Calculated properties

According to HSE06 with spin–orbit coupling, conduction electrons in MgAl2GeN4 (space group I-42m, No. 121) has a Seebeck coefficient (1e+18 cm⁻³ doping, 300 K) of -444 μV/K, a Seebeck coefficient (1e+19 cm⁻³ doping, 300 K) of -256 μV/K, a Seebeck coefficient (1e+20 cm⁻³ doping, 300 K) of -113 μV/K and a Seebeck coefficient (1e+21 cm⁻³ doping, 300 K) of -30 μV/K. At the r²SCAN level, Li3GdP2 (space group P-3m1) (remark: without LO-TO splitting) shows an ω_max(Γ) of 472 cm⁻¹.